rev-vdW-DF2 run on PdTeO3 (space group P21/m), +2% biaxial strain in the (001) plane finished: strong-absorption onset (α = 10 μm⁻¹) = 1.748 eV, optical reflectance for 589 nm light = 28.48 %, real refractive index (589 nm) = 3.033, k at 589 nm = 0.836, real refractive index (193 nm) = 1.643, k at 193 nm = 1.493
sX-LDA run on Al2CaBaO5 (space group No. 8) finished: strong-absorption onset (α = 10 μm⁻¹) = 5.243 eV, optical reflectance for 589 nm light = 10.18 %, real refractive index (589 nm) = 1.937, k at 589 nm = 0.000, real refractive index (193 nm) = 2.271, k at 193 nm = 0.219
DFT-r2SCAN run on ordered Ga0.8Al0.2P (space group No. 119), at 3 GPa finished: strong-absorption onset (α = 10 μm⁻¹) = 3.288 eV, optical reflectance for 589 nm light = 28.46 %, real refractive index (589 nm) = 3.287, k at 589 nm = 0.005, k at 193 nm = 3.134
DFT (LDA) run on SnGe2SiTe8 (space group P-4) finished: strong-absorption onset (α = 10 μm⁻¹) = 0.990 eV, optical reflectance for 589 nm light = 39.99 %, real refractive index (589 nm) = 3.609, k at 589 nm = 1.677, real refractive index (193 nm) = 1.387, k at 193 nm = 1.999
DFT-r2SCAN run on Na2BaSiS3Se (space group No. 1) finished: strong-absorption onset (α = 10 μm⁻¹) = 4.210 eV, optical reflectance for 589 nm light = 14.54 %, real refractive index (589 nm) = 2.233, k at 589 nm = 0.000, real refractive index (193 nm) = 2.265, k at 193 nm = 1.376
sX-LDA run on cubic PbTiO3 (space group Pm-3m) finished: strong-absorption onset (α = 10 μm⁻¹) = 4.093 eV, optical reflectance for 589 nm light = 19.36 %, real refractive index (589 nm) = 2.571, k at 589 nm = 0.000, real refractive index (193 nm) = 2.497, k at 193 nm = 1.590; vs expt.: PbTiO3 (tetragonal, P4mm): refractive index 2.75 (at 589 nm)
DFT-HSE06 run on SrTaNO2 (space group Pmc21), +2% uniaxial strain along [010], other dimensions held finished: strong-absorption onset (α = 10 μm⁻¹) = 3.990 eV, optical reflectance for 589 nm light = 16.59 %, real refractive index (589 nm) = 2.375, k at 589 nm = 0.000, real refractive index (193 nm) = 2.278, k at 193 nm = 0.959
evGW@r2SCAN run on SnCuLiMgSTe3 (space group No. 1) finished: strong-absorption onset (α = 10 μm⁻¹) = 2.144 eV, optical reflectance for 589 nm light = 28.54 %, real refractive index (589 nm) = 3.238, k at 589 nm = 0.404, real refractive index (193 nm) = 2.418, k at 193 nm = 1.901